Simulation summary

Si3H8 adsorption on Ru/Si-terminated CsCl-type RuSi(110) was studied in RPBE//rev-vdW-DF2 (remark: the same calculation in rev-vdW-DF2 missed its lab check on binding energies; an adsorbate has partly split), where its harmonic Gibbs free energy of adsorption at 10 Pa and 200 °C equals -0.84 eV, its harmonic Gibbs free energy of adsorption at 10 Pa and 300 °C equals -0.52 eV and its harmonic Gibbs free energy of adsorption at 10 Pa and 400 °C equals -0.22 eV.
Within HSE06, missing O atom with 2 F atoms added, near the boundary of amorphous HfO2 on amorphous In3GaZn2O8 (0.5 angstroms inside the In3GaZn2O8 (amorphous) from interface 2) (remark: one site in one model; the defect moves or rebonds away from this site; a lower structure may be missing; not checked against measurements) is found to have an energy released on binding 2 free F atoms, for E_F = E_VBM of amorphous In3GaZn2O8 of 3.79 eV, an E_B (positive = exothermic binding) from 2 atomic F, midgap E_F in a-In3GaZn2O8 of 6.05 eV and an energy required to remove 2 F as free atoms, with E_F at the CBM of amorphous In3GaZn2O8 of 8.31 eV.
Within DD-r2SCAN, Mg on Si's site next to interstitial H in alpha-quartz SiO2 (P3221) (net spin 1 μB at charge -2 and 0 μB at charge -3) (remark: one charge is never the lowest (negative U); the pair isn't bound at some charges; an unsure charge correction; one vibration describes it poorly; such values missed their lab check) is found to have a Huang–Rhys S of the final charge state -2 after a vertical transition at the geometry of charge state -3 of 99, an effective phonon frequency ħΩ for charge state -2 in the -2/-3 configuration coordinate diagram of 34 meV, a Huang–Rhys S of the final charge state -3 after a vertical transition at the geometry of charge state -2 of 47, an effective phonon frequency ħΩ for charge state -3 in the -2/-3 configuration coordinate diagram of 65 meV and an emission bandwidth at 0 K for hole capture by a center of charge -3 of 0.67 eV.
Within HSE06 on r2SCAN geometries, an O atom (bonded to 3 In and 1 Ga; 3.20 Å from the defect) at interstitial H (charge -1; as a hydroxyl; nearest metals Ga at 2.3 Å, In at 2.5 Å, In at 2.5 Å, In at 2.8 Å and Ga at 2.9 Å) in a-InGaZnO (In:Ga:Zn = 3:1:1) (remark: such values missed their lab check; a learned potential made the glass; it may ionize in a larger cell; metals trap two of the electrons, and in HSE06 such forms are almost never as stable as charge +1; includes a lasting rearrangement of the glass) is found to have a ¹⁷O C_Q of -3.42 MHz.
NbH3Cp2 adsorbed on Si-terminated NbSi2(10-12) precovered with 4.9 I per nm² (cell cross-section 2.05 nm^2) was studied in rev-vdW-DF2 (remark: this method missed its lab check on clean surfaces; the surface itself rearranges), where its adsorption energy (negative values indicate binding) equals -1.11 eV and its ΔE_ads relative to the clean surface (positive = weaker adsorption) equals 0.40 eV.
Within ωB97M-V//ωB97X-D3(BJ), gaseous W(PF3)⁺ (cation of: (trifluorophosphine)tungsten) is found to have a ground state multiplicity M of 6.
An O atom (bonded to 1 In and 2 Ga; to 2 In and 2 Ga without the defect; 3.05 Å from the defect) at an O vacancy holding one H (charge +1; as H on metal; the missing O was bonded to 2 In and 2 Zn; nearest metals In at 2.2 Å, Zn at 2.3 Å, Zn at 3.2 Å, In at 3.3 Å and Ga at 3.5 Å) in amorphous InGaZnO4 of low density (5.24 g/cm³) was studied in HSE06 on r2SCAN geometries (remark: such values missed their lab check; a learned potential made the glass; includes a lasting rearrangement of the glass), where its ¹⁷O C_Q equals 4.63 MHz.
SiGe (space group F-43m) doped with Tl to 1.5×10²¹ cm⁻³ (6.25% substitution of Si) (ordered alloy, neutral dopants in a periodic supercell, undoped r2SCAN lattice parameters, without SOC) was studied in r2SCAN (remark: not checked against measurements), where its spectral weight of the unfolded band at the Fermi surface equals 62 %, its Tl-derived fraction of the band at the Fermi level E_F equals 10 % and its site-projected band weight at the Fermi surface (replaced atom, before doping) equals 2.5 %.
Within r2SCAN, polar orthorhombic (Pca21) HfO2 with Al on 6.25% of the cation sites, Ce on 3.12% of the cation sites and compensating vacancies on 1.56% of the O sites (stress-free, one quasi-random Hf29Al2CeO63 cell, single domain, axis 1 the long one and 3 along the polarization as counted from fluorite) (remark: not checked against measurements) is found to have a piezoelectric coefficient e33 of -1.41 C/m2, a piezoelectric coefficient e31 of -1.72 C/m2, a piezoelectric coefficient e32 of -1.39 C/m2, a piezoelectric coefficient e15 of -0.23 C/m2 and a piezoelectric coefficient e24 of 0.69 C/m2.
Within r2SCAN-D4/SMD//B3LYP-D4, the F⁻-induced scission of the In–O bond of In(OH)2(H2O)-OSi(OH)3 (a model cluster for In silicate) in water (3 additional explicit water molecules, 1 M etchant, alternative to the lowest pathway found, incoming group binds to the metal first) (remark: this method missed its lab check; the metal has fewer neighbors than in many solids, so may react far more easily than its film; the metal may hold too few waters; ωB97M-V's barriers on metals are below measured ones; forms with a further bridge, which can be much lower, were left out) is found to have an activation free energy at 25 °C (largest rise from the reactants or any earlier minimum) of 22.3 kJ/mol.
A substitutional nickel impurity at the silicon site in 4H-SiC (P63mc, #186) (4H polytype, charge +1, spin 1/2, on the hexagonal site of Si, about Cs symmetry, nucleus: C with 4 Si at 1.88 to 1.89 Å, 4.75 Å from the atom with the most spin) was studied in HSE06, where its smallest-magnitude principal value of the ¹³C hyperfine tensor equals 6.21 MHz, its ¹³C hyperfine tensor eigenvalue with the second-largest absolute value equals 6.24 MHz, its largest-magnitude principal value of the ¹³C hyperfine tensor equals 12.8 MHz and its core spin-polarisation contribution to the ¹³C Fermi contact term equals -2.03 MHz.
Within r2SCAN+rVV10, a C atom (bonded to 3 H and Si; one of 3 alike) of intact adsorbed SiMe3(OMe) on clean Ir(111) (adsorbed at a surface density of 0.98 × 10¹⁴ per cm²) is found to have a shortest C–H bond length of 1.09 Å, a largest bonded C–H distance of 1.10 Å, a bond length d(C-Si) of 1.86 Å and a height above the topmost non-hydrogen atom of the adsorbate-free surface of 3.3 Å.
Within ωB97M-V//ωB97X-D3(BJ), gaseous MoCl5⁻ (anion of: molybdenum pentachloride) is found to have a ground state multiplicity M of 3.
the dissociation of cyclo[C(CH2CH3)(SiH2)CHCHCHCH]* into cyclo[C(CH2CH3)(SiH)CHCHCHCH]* and H* on the Si-terminated IrSi(011) surface (axes b < a < c) was studied in optB88-vdW//rev-vdW-DF2 (remark: the same calculation in rev-vdW-DF2 missed its lab check; the saddle has no imaginary mode on a rigid slab), where its E_TS − E_IS, with the adsorbed reactant as initial state equals 0.08 eV.
gaseous AlH2Cl (name: chlorodihydridoaluminium) was studied in ωB97M-V//ωB97X-D3(BJ), where its vertical IE equals 11.16 eV and its adiabatic ionization energy equals 10.73 eV.
Within HSE06 on r2SCAN+rVV10 geometries, HfO2:Mg (Pca2₁, 3.12% cation-site substitution, 1.56% of O sites vacant for charge balance) (film orientation (001), +1% biaxial strain, single quasi-random Hf31MgO63 supercell, lowest unconstrained path located for switching 32 formula units) (remark: not checked against measurements; the path passes a structure below both polar states) is found to have an energy barrier for polarization reversal of 36.5 meV per formula unit.
Within r2SCAN, Cr on Al's site at the antiphase boundary on (110) in RuAl (Pm-3m) (with a shift of 1/2[1-11], after sliding sideways from the ideal structure) (remark: not checked against measurements; the guest's magnetic state differs between sites) is found to have a ΔE_seg (site adjacent to the fault plane, nearest position, negative = segregation favored) of -0.102 eV.
a Si dangling bond back-bonded to three C atoms near the interface of SiO2 on the polar (0001) and (000-1) faces of 4H-SiC (0.8 Å into the 4H-SiC from interface 1, the Si face, (0001), of 4H-SiC against SiO2, total charge 0, reaction: Si-H + HCl → Si-Cl + H2) was studied in RPBE (remark: one path at one site in one model; not checked against measurements), where its E_TS − E_IS equals 1.29 eV, its activation energy for the reverse reaction, E_a,r equals 1.11 eV and its ΔE_rxn equals 0.19 eV.
Within detailed balance with unit sticking on RPBE//rev-vdW-DF2, I2 adsorbed on Ni/Si-terminated NiSi(111) (remark: the same calculation in rev-vdW-DF2 missed its lab check on binding energies; some starts fell apart, so it may be short-lived) is found to have a log10 of the rate constant for desorption in s⁻¹ at 200 °C of 10.5, a log10 of the rate constant for desorption in s⁻¹ at 300 °C of 11.3 and a log10 of the rate constant for desorption in s⁻¹ at 400 °C of 11.8.
Within r2SCAN+rVV10 on rescaled rev-vdW-DF2 geometries, outward diffusion of O at the Si-terminated TaSi2(10-12) surface (1.0 O atoms/nm², from its most stable site 2.15 to 4.3 Å deep to that up to 2.15 Å deep) (remark: not checked against measurements) is found to have an E_a (overall, without ZPE) of 0.07 eV.
Within r2SCAN with HSE06 band edges, a substitutional nickel impurity at the tin site in cassiterite (SnO2) (remark: such peaks were too low in GaN; this method missed its lab check on levels) is found to have a peak emission energy E_em for hole capture at charge -1 (if radiative) of 1.35 eV.
AlCl3(ads) on IrAl(110) with Al/Ir termination was studied in rev-vdW-DF2 (remark: this method missed its lab check), where its adsorption energy (negative values indicate binding) equals -2.08 eV and its formation energy, ΔE_form, using solid Al, HCl gas and H2 gas as references equals -5.08 eV.
Within PBEsol ΔSCF on r2SCAN+rVV10 geometries, a Hf atom (in C9H24HfN3; bonded to 3 N, and to 2 N of the surface) of the adsorbed product of the step N-H* + Hf(NEtMe)4 → N-Hf(NEtMe)3* + HNEtMe on (0001) face of beta-Si3N4 bearing 6.0 NH2 and 6.0 NH species per square nanometre (adsorbed at a surface density of 0.67 × 10¹⁴ per cm²) (remark: not checked against measurements; the product may have lower forms; less sure for a transition metal in a compound) is found to have a Hf 4f7/2 binding energy shift relative to Hf bonded to 4 N in gas-phase Hf(NEtMe)4 of -0.92 eV.
the gas-phase dissociative ionization e⁻ + TaCl4(StBu) → TaCl3(StBu) + Cl⁺ + 2 e⁻ was studied in r2SCAN-D4//ωB97X-D3(BJ) (remark: not checked against measurements), where its thermodynamic threshold (T = 0 K) equals 16.63 eV.
A Ti atom (in Cl3Ti; bonded to 3 Cl, and to 2 O of the surface) of the adsorbed product of the step O-H* + TiCl4 → O-TiCl3* + HCl on hydroxylated anatase TiO2(001), with 4.7 terminal OH per nm² (coverage 0.78 per nm²) was studied in r2SCAN ΔSCF on r2SCAN+rVV10 geometries (remark: not checked against measurements; the real surface's full reconstruction is left out; the product may have lower forms; less sure, as electrons probably drifted into a level that the hole pulls down; less sure for a transition metal in a compound), where its Ti 2p3/2 CLS relative to Ti coordinated to 4 Cl in an isolated TiCl4 molecule equals -1.58 eV and its Ti 2p3/2 final-state shift (screening part only) vs. Ti bonded to 4 Cl in TiCl4(g) equals -1.24 eV.
Si–Si bond cleavage in the SiGe cluster model SiH2(OH)-Si(GeH3)3 by OH⁻ in aqueous solution (microsolvated by 3 extra waters, 1 mol/L etchant, associative route) was studied in LC-ωPBE-D3(BJ)/SMD//B3LYP-D4 (remark: this method missed its lab check), where its activation free energy at 25 °C (largest rise from the reactants or any earlier minimum) equals 53.9 kJ/mol and its log10 of the per-bond transition state theory rate in s⁻¹ at 25 °C in 1 M etchant equals 3.3.
Within r2SCAN+rVV10, 1T-HfS2 monolayer, free-standing, with adjacent upper-face and lower-face S vacancies at minimum separation and one Li atom (adsorption site, 46-atom periodic sheet) is found to have an ε_HOMO relative to E_vac on the atom's side of -4.58 eV and a LUMO energy relative to the vacuum level on the atom's side of -4.48 eV.
Within rev-vdW-DF2//r2SCAN+rVV10, the reaction N-H* + Sn(NMe2)4 → N-Sn(NMe2)3* + HNMe2 (first ligand exchange) on AlN(10-10), with one NH2 on each top Al and one H on each top N (0.93 nm² cell) (remark: r2SCAN+rVV10 missed its lab check on barriers; a higher saddle may lie on the way; a lower path may exist; crowded by its periodic images) is found to have a barrier height referenced to the adsorbed state of 1.02 eV, a ΔE_TS with reactants at infinite separation as reference of 0.28 eV, a reverse barrier height with respect to the products in their adsorbed state of 0.54 eV and an effective energy barrier including the desorption step (largest climb from any state to any later state) of 1.02 eV.
Within r2SCAN+rVV10, Si-doped polar orthorhombic (Pca2_1) HfO2 with Si on 3.12% of the cation sites and uncompensated vacancies on 1.56% of the O sites (zero stress, one Hf31SiO63 SQS supercell, coherent switching path through the t-phase) (remark: this method missed its lab check; real films switch at far lower fields) is found to have an intrinsic switching field from the maximum slope of the energy path, forward of 13.6 MV/cm and an E_c (intrinsic, max. path slope, backward) of 11.4 MV/cm.
Within RPBE on rescaled rev-vdW-DF2 geometries, substitutional In at the W site 3.1 Å below the Si-terminated (112) surface of tetragonal WSi2 (remark: the same calculation in rev-vdW-DF2 missed its lab check on pure metals; metastable, as a structure with a displaced host atom lies lower) is found to have a substitutional impurity formation energy (μ_In set by gaseous InH3 minus 3/2 H2, μ_W by bulk solid W) of 1.89 eV and a solute segregation energy (zero at the corresponding site 5.1 Å deep, negative where this site is more stable) of -0.56 eV.
Within r2SCAN on r2SCAN+rVV10 geometries, the reaction B-O + NH3 → B-NH2 + H-O of one molecule with one B-O bond in borosilicate glass (Si30B8O72 model, Si:B = 15:4) (one typical scissile bond of 1.36 Å, first coordination shell of the attacked B: 3 O, of the leaving O: 1 B and 1 Si subtending 125°) (remark: the same calculation in r2SCAN+rVV10 missed its lab check on reaction energies; the glass is a bond-switching model) is found to have a product-state energy with the free molecule plus empty glass as the zero of energy (negative = more stable) of 0.34 eV.
W on Si's site in PtSi (Pnma) was studied in r2SCAN + defect scattering theory (remark: not checked against measurements; the crystal distorts easily, so it may depend on the cell), where its isotropic average of the dilute-limit defect resistivity per at.% equals 54.3 μΩ cm per at.%.